Simulation summary

formula & symmetry & system & theory & remark & result \\
\hline
gas-phase dissociative ionization e⁻ + SnMe2(OH)2 → SnMe(OH)2⁺ + CH3 + 2 e⁻ & - & - & r²SCAN-D4//ωB97X-D3(BJ) & not checked against measurements & thermochemical onset at 0 K 9.87 eV \\
tetragonal ordered Ge0.25Si0.75 & P-4m2 & Mn on the Si site (MnSi), ordered alloy, Wyckoff position 2g with 2 Si and 2 Ge neighbors at an average distance of 2.38 Å & DD-RSH-CAM & unreliable, as a larger cell changes the relaxation energy greatly; this method missed its lab check on levels & reorganisation energy λ for electron capture by a centre of charge 0 0.10 eV; mean energy of the phonons coupled to electron capture by a center of charge 0 29 meV \\
atomic H adsorbed on Ru(0001) precovered with 1.3 (Cp) per nm² & - & 1.59 nm² cell & optB88-vdW//rev-vdW-DF2 & the same calculation in rev-vdW-DF2 missed its lab check on clean surfaces; the clean surface's cell may differ in width & adsorption energy relative to that on the clean surface (positive = destabilized) 0.01 eV \\
YPtIn & P-62m & r2SCAN structure & r²SCAN with spin–orbit coupling & - & ρ₀λ product along a (constant mean free path approximation) 26.5 ×10⁻¹⁶ Ω m²; (ρ₀λ)_c, constant mean free path 11.0 ×10⁻¹⁶ Ω m²; ρ×λ figure of merit (constant mean free path, from the isotropic average of the conductivity tensor) 18.1 ×10⁻¹⁶ Ω m² \\